Computed values

Compound; System; Theory; Remark; Thermochemical threshold E_th(0 K) [eV]
gas-phase dissociative ionization e⁻ + ZnH(hmds) → ZnH⁺ + hmds + 2 e⁻; hmds: bis(trimethylsilyl)amido; PBE0-D3(BJ)//ωB97X-D3(BJ); not checked against measurements; 11.81
gas-phase ion-pair formation e⁻ + GaEt2 → GaEt⁺ + C2H5⁻ + e⁻; -; ωB97M-V//ωB97X-D3(BJ); not checked against measurements; 8.81
gas-phase ion-pair dissociation e⁻ + CH2I2 → CH2I⁺ + I⁻ + e⁻; -; r2SCAN-D4//ωB97X-D3(BJ); not checked against measurements; 7.50
the gas-phase dissociative electron attachment e⁻ + OtBu → tBu + O⁻; parent molecule: tert-butoxyl radical; r2SCAN-D4//ωB97X-D3(BJ); not checked against measurements; 2.41
the gas-phase dissociative ionization e⁻ + MoO2Cl2(NMe3) → MoO2Cl(NMe3)⁺ + Cl + 2 e⁻; -; B2GP-PLYP-D3(BJ)//ωB97X-D3(BJ); not checked against measurements; 10.25
gas-phase ion-pair dissociation e⁻ + ZrCl2(OH)2 → ZrCl(OH)2⁺ + Cl⁻ + e⁻; -; ωB97M-V//ωB97X-D3(BJ); not checked against measurements; 8.34
gas-phase dissociative electron attachment e⁻ + BMe(NH2) → BMe + NH2⁻; -; CCSD(T)//ωB97X-D3(BJ); not checked against measurements; 3.71
gas-phase reaction e + Mo(NH2)3 → NH2⁺ + Mo(NH2)2 + 2e; -; CCSD(T)//ωB97X-D3(BJ); not checked against measurements; 14.71
gas-phase ion-pair formation e⁻ + MoO2MeCl → MoO2Me⁺ + Cl⁻ + e⁻; -; PBE0-D3(BJ)//ωB97X-D3(BJ); not checked against measurements; 9.57
gas-phase ion-pair dissociation e⁻ + CH2SH → H2CS⁺ + H⁻ + e⁻; parent molecule: sulfanylmethyl radical; CCSD(T)//ωB97X-D3(BJ); not checked against measurements; 10.42
gas-phase dissociative ionization e⁻ + Ir(hfac)(C2H4) → Ir(hfac)⁺ + C2H4 + 2 e⁻; hfac: hexafluoroacetylacetonato; B2GP-PLYP-D3(BJ)//ωB97X-D3(BJ); not checked against measurements; 10.63
gas-phase dissociative ionization e⁻ + Me2C=CH2 → CH3C(CH2)2 + H⁺ + 2 e⁻; parent molecule: isobutene; r2SCAN-D4//ωB97X-D3(BJ); -; 17.11
F-atom loss on electron ionization of gaseous IrOF (products: IrO⁺ + F + 2 e⁻); -; ωB97M-V//ωB97X-D3(BJ); not checked against measurements; 14.49
gas-phase dissociative ionization e⁻ + SnH2(NMe3) → SnH(NMe3)⁺ + H + 2 e⁻; -; ωB97M-V//ωB97X-D3(BJ); not checked against measurements; 8.61
gas-phase ion-pair formation e⁻ + HfCl2(OEt) → HfCl2⁻ + OEt⁺ (rearranged) + e⁻; -; r2SCAN-D4//ωB97X-D3(BJ); not checked against measurements; 10.51
the gas-phase dissociative ionization e⁻ + Mo(EtCp)(NO) → Mo(EtCp)⁺ (rearranged) + NO + 2 e⁻; -; r2SCAN-D4//ωB97X-D3(BJ); "not checked against measurements; a ground state's spin is unsure"; 9.53